tetragonal CrNb4Si3(101) (space group I4/mcm), 10.9 Å film
functional: DFT (PBEsol)
density of states within about 0.2 eV of the Fermi level: 0.696 states/eV per atom

tetragonal Ag3PdLa4 (space group P4/mmm), lithium substituting for silver (14-fold site), 1 in 12
functional: PET-OMAD-S (machine-learned potential)
substitution energy: 0.60 eV

monoclinic InBi2S4I (space group C2/m)
functional: DFT (PBEsol)
shear modulus (Hill average): 18.07 GPa
Young's modulus (Hill average): 43.94 GPa
Poisson's ratio (Hill average): 0.216
longitudinal speed of sound in a polycrystal: 2.846 km/s
transverse speed of sound in a polycrystal: 1.714 km/s

Sr3BSbO3 (space group P63/mmc), Se substituting for Sb, 1 in 6
functional: BEEF-vdW
net spin moment of the cell: 1 μB
largest spin moment on one atom: 0.028 μB

orthorhombic Ga2BaSi2(110) (space group Cmcm), 11.9 Å film
functional: rev-vdW-DF2
remark: doubtful: it includes the strain energy of another functional's geometry
surface energy: 0.92 J/m2

WO2F2 (space group Cc), sheet, 1 layer
functional: DFT-LDA
electron affinity: 6.88 eV

orthorhombic GeSiN2O (space group Pmm2)
functional: DD-r2SCANH
calculated widest gap near the Fermi level: 6.724 eV
calculated gap between filled and empty levels: 6.724 eV

rhombohedral ZnCo4Si3 (space group R3), neutral zinc-on-cobalt antisite (next to 6 Co, 5 Si and 2 Zn), 32-atom cell
functional: DFT (PBEsol)
density of states within about 0.4 eV of the Fermi level: 0.622 states/eV per atom
spin polarisation near the Fermi level: -18.39 %
net spin moment of the cell: 3.845 μB
largest spin moment on one atom: 0.389 μB

orthorhombic ordered Ba0.5Ca0.5O (space group Pnma), yttrium substituting for barium, 1 in 8
functional: DFT (r2SCAN)
lattice constant a: 6.186 Å
lattice constant b: 3.713 Å
lattice constant c: 12.09 Å
mean distance from the doped site to its 7 nearest neighbours: 2.597 Å
change in volume per atom: -1.466 %

monoclinic InAgS2 (space group C2/m)
functional: DFT (PBEsol)
shear modulus (Hill average): 11.28 GPa
Young's modulus (Hill average): 31.91 GPa
Poisson's ratio (Hill average): 0.414
longitudinal speed of sound in a polycrystal: 3.896 km/s
transverse speed of sound in a polycrystal: 1.495 km/s
elastic Debye temperature: 176.0 K
measured: InAgS2 (chalcopyrite, I-42d): Debye temperature = 201 K

orthorhombic Mg2Cu4SiGeSe8 (space group Amm2)
functional: hybrid DFT (HSE06)
formation energy: -0.66 eV/atom

FeCo4Al5 (space group P4/mmm), (110) surface, 4.0 Å film
functional: PBEsol+SOC
net magnetic moment: 0.36 μB/atom

tetragonal MoTaN(110) (space group P4/nmm), 6.5 Å film
functional: SevenNet-l3i5 (machine-learned potential)
surface energy: 2.28 J/m2

tetragonal AlCuBaSi2(100) (space group I-4m2), 4.3 Å film
functional: DFT (r2SCAN)
density of states within about 0.2 eV of the Fermi level: 0.470 states/eV per atom

cubic Cu5Mg (space group F-43m), neutral magnesium-on-copper antisite (6-fold site), 48-atom cell
functional: hybrid DFT (HSE06)
density of states within about 0.4 eV of the Fermi level: 0.280 states/eV per atom

hexagonal Ga3AlBaO7 (space group P63)
functional: MACE-MPA-0 (machine-learned potential)
bulk modulus: 131 GPa

AuBiO2 (space group C2/m), neutral Bi-on-Au antisite (site 2 of 2), 32-atom cell
functional: vdW-DF-cx
remark: doubtful: the moment doesn't fit the electron count, so bands are partly filled on this k-mesh
calculated widest gap near the Fermi level: 0.663 eV
calculated gap between filled and empty levels: 0.000 eV

Cu8Si (space group I4/mmm), (100) surface, 15.0 Å film
functional: PET-OMat-S (machine-learned potential)
surface energy: 1.60 J/m2

InGa4Bi, (11-20) film, about 7 Å thick
functional: DFT (PBEsol)
work function: 4.08 eV

SbAt3 (space group R-3), sheet, 3 layers
functional: rVV10
electron affinity: 4.34 eV

monoclinic GaAl2InBP5 (space group Cm)
functional: DFT (r2SCAN)
mean electron effective mass: 0.19 m_e

monoclinic Zn2Cs2STe2 (space group C2/m)
functional: DFT (PBEsol)
transverse speed of sound in a polycrystal: 1.561 km/s
elastic Debye temperature: 161.3 K

orthorhombic AuFrSe(100) (space group Cmcm), 3.6 Å film
functional: DFT (PBEsol)
electron affinity: 2.40 eV

orthorhombic Ca2RbCl5 (space group Immm)
functional: DFT (PBEsol)
volume: 26.3 Å³/atom